DFT results

- underdense amorphous InGaZnO4 of density 5.53 g/cm³, O atom (of a hydroxyl; neighbours In at 2.18 Å (which has 5 O), In at 2.30 Å (5 O), In at 2.35 Å (6 O); H at 0.977 Å; 0.98 Å from the defect) at interstitial H (charge +1; as a hydroxyl; nearest metals In at 2.6 Å, In at 2.6 Å, In at 2.7 Å, Ga at 2.8 Å and Ga at 2.8 Å): r²SCAN (remark: not checked against measurements; a learned potential made the glass; includes a lasting rearrangement of the glass; without the cell's charged background, about 0.2 eV higher per unit of positive charge; with the core hole its sign may differ) O 1s BE shift (initial state only) vs. mean O BE of the defect-free film 0.94 eV, initial-state oxygen 1s core-electron binding energy minus that of the same atom without the defect 0.98 eV